OsSi (#221), chemical (antisite) disorder, long-range order parameter S = 0.75, with 1 fully ordered and 0 fully disordered by DFT-PBEsol (remark: the lattice partly rebuilt itself on relaxing) -> shortest Os–Os distance 2.51 Å, closest Os···Si contact 2.27 Å, shortest Si–Si distance 2.23 Å
Al3Os2 (#139), chemical (antisite) disorder, long-range order parameter 0.00, where 1 is ordered and 0 random, begun with parallel moments by DFT-PBEsol (remark: the lattice partly rebuilt itself on relaxing; a cell changed shape, which a film might not allow) -> shortest Os–Os distance 2.46 Å, closest Os···Al contact 2.39 Å, shortest Al–Al distance 2.42 Å